DFT results

C14 SrMg2 (P63/mmc) by r2SCAN -> bulk modulus 27 GPa
Y4HfIn5 (#123) by r2SCAN (remark: elastically unstable) -> elastic constant (C11) 61.9 GPa, elastic constant (C12) 78.6 GPa, elastic constant (C13) 58.6 GPa, elastic constant (C33) 81.5 GPa, elastic constant (C44) 47.7 GPa, elastic constant (C66) 49.7 GPa
K4BaGe3O9 (#5) by r2SCAN -> bulk modulus 50 GPa
LaZnPO (R-3m) by r2SCAN -> shear modulus 54.1 GPa, Young's modulus 137 GPa, Poisson ratio 0.27, density 5.64 g/cm³, hydrostatic bulk modulus 98.4 GPa, universal anisotropy index 0.07
Cu4Au3Ga2 (#12) by r2SCAN -> nearest neighbours (Cu–Ga) 2.51 Å, nearest neighbours (Au–Ga) 2.59 Å
YScNiRu (P4mm) by r2SCAN -> width of hyperbolic range 0.00 eV, mean interband ε2 from 800 to 2500 nm 48
Y12Co5In (#71) by r2SCAN -> elastic constant (C11) 92.2 GPa, elastic constant (C12) 30.6 GPa, elastic constant (C13) 32.9 GPa, elastic constant (C22) 91.9 GPa, elastic constant (C23) 45.1 GPa, elastic constant (C33) 96.8 GPa
silicon dichloride (SiCl2) (#62) by r2SCAN+rVV10 shifted to the HSE06 gap -> refractive index at 589 nm (along a) 1.83, refractive index at 589 nm (along b) 2.13, refractive index at 589 nm (along c) 1.89
C9H13AgBr2N4S (#2) by r2SCAN+rVV10 -> distance to the next valence band 0.02 eV
SrCa2Ag4 (Immm) by r2SCAN (remark: metallic, and in good metals electrons carry most of the heat) -> bulk over shear modulus 2.39, longitudinal sound speed 3.44 km/s, transverse sound speed 1.78 km/s, mean sound speed 1.99 km/s, Debye temperature 198 K, minimum lattice thermal conductivity 0.43 W/(m K)
C14H15NO6 (P-1) by r2SCAN+rVV10 -> electron density of states mass 13 m_e, effective density of conduction states at 300 K 1.1e+21 per cm³, distance to the next conduction band 0.11 eV, hole density of states mass 15 m_e, effective density of valence states at 300 K 1.4e+21 per cm³, distance to the next valence band 0.12 eV
ZnH2Se2O8 (#14) by HSE06 -> theoretical least direct gap 5.17 eV, theoretical band gap with spin-orbit coupling 5.17 eV
AgMn4O8 (#12) by r2SCAN+U -> states at the Fermi level 0.20 per eV per atom
Hf2Co2Ag (#127) by r2SCAN -> mean Bader charge (Hf) 1.51 e, mean Bader charge (Co) -1.13 e, mean Bader charge (Ag) -0.76 e
Ti4IrSb2 (I4/mcm) by r2SCAN -> quadrupole coupling size (Sb) 140 MHz, highest NQR line (Sb) 40.9 MHz
SrMgNiF6 (#163) by r2SCAN+U -> bulk over shear modulus 2.47, longitudinal sound speed 5.55 km/s, transverse sound speed 2.85 km/s, mean sound speed 3.19 km/s, Debye temperature 396 K, minimum lattice thermal conductivity 1.1 W/(m K)